Computed values

Q: What does r²SCAN+rVV10//rev-vdW-DF2 give for Mo(CO)5* → Mo(CO)4* + CO* on Mo(321) (remark: the same calculation in rev-vdW-DF2 missed its lab check; the barrier may be too low, as DFT didn't follow the whole path)?
A: The reaction barrier measured from the adsorbed reactant is 0.07 eV.

Task: estimate the PBEsol result for interstitial arsenic in C (carbon) (Fd-3m, #227) (in the lowest form on its migration path) (remark: the same calculation in r2SCAN missed its lab check).
Answer: lowest of the three principal elastic dipole components, charge +1, Fermi level pinned to the VBM (positive = lattice dilation) 41.0 eV, elastic dipole tensor, middle principal component, q = +1, EF at VBM, positive if the defect expands the lattice 47.3 eV and P1 in the +1 charge state for EF = Ev (elastic dipole principal values ordered P1 ≥ P2 ≥ P3, positive for dilatation of the crystal) 89.2 eV

Q: What does B2GP-PLYP-D3(BJ)//ωB97X-D3(BJ) give for the gas-phase dissociative ionization e⁻ + Me2S2 → CH3SSCH2 + H⁺ + 2 e⁻ (parent molecule: dimethyl disulfide) (remark: not checked against measurements)?
A: The thermodynamic energy threshold E_thr at 0 K is 17.54 eV.

Task: estimate the PBEsol result for substitutional zinc in hcp cobalt (P63/mmc, #194).
Answer: local magnetic moment on the solute atom 0.0 Bohr magnetons and change in total magnetic moment due to the defect -2.3 Bohr magnetons